Calculated properties

1. amorphous InGaZnO4 (cooled at 270 K/ps), O atom (bonded to 3 In and 1 Ga; 2.92 Å from the defect) at an O vacancy holding one H (charge +1; as H on metal; the missing O was bonded to 2 In, 1 Ga and 1 Zn; nearest metals Ga at 1.8 Å, In at 2.2 Å, In at 2.3 Å, Zn at 2.4 Å and In at 3.6 Å): LAK on r²SCAN geometries (remark: such values missed their lab check; a learned potential made the glass) quadrupole coupling C_Q of ¹⁷O 1.81 MHz